Calculated properties

When the reaction [C2H3O2]* + Hf(MeCp)2Me2 → Me* + [C2H3O2]Hf(MeCp)2Me (Hf(MeCp)2Me2 = dimethylbis(methylcyclopentadienyl)hafnium) at a full inhibitor layer of acetic acid (bound by AcOH + OH* → C2H3O2* + H2O; 3.4 per nm²) on amorphous SiO2 with 4.1 OH per nm² (1.45 nm² cell) is calculated with ωB97M-V//r²SCAN+rVV10 (remark: not checked against measurements; an unconfirmed saddle; one patch of a glass that a learned potential made; the slab has a lower form), the E$_{TS}$ relative to the separated reactants is 0.46 eV and the barrier height measured from the adsorbed state is 1.44 eV.